DFT results

PBEsol ΔSCF on r²SCAN+rVV10 geometries gives an F atom (bonded to W, and to Hf of the surface; one of 3 alike) of intact adsorbed WF6 on amorphous HfO₂ with a surface fluorine density of 6.7 nm⁻² (areal coverage of 0.84 per square nanometer) (remark: its lab check passed, but had no case like this; one small patch, and a learned potential made the glass; the surface is metastable, as it has a lower form; a bond of the surface opens) a F 1s core-level binding energy (CLBE, from the surface's pre-adsorption vacuum level, aligned to one measured peak) of 690.88 eV.